First-principles data

CuZr in Cmcm (+3% uniaxial strain along [001]) was studied in SevenNet-0 (machine-learned potential), where its average volume per atom equals 17.8 Å³/atom.
A two-dimensional crystal of sodium tetrachlorobismuthate (NaBiCl4) (strained +2% along both in-plane axes) was studied in HSE06@PBE, where its theoretical smallest direct gap equals 3.929 eV.
In the lab, Ga0.5In0.5As (alloy, F-43m) shows a band gap of 0.72 eV (polycrystal, 300 K, direct, n = 5e16 to 2.5e18 cm-3, photoconductivity). monoclinic InGaAs2 in Cm (Cm-ordered, unlike-pair fraction 39%) was studied in r2SCAN+rVV10, where its theoretical Eg equals 0.30 eV.
K2IrF6 in P-3m1 was studied in HSE03, where its magnetic moment equals 0.11 μ_B/atom.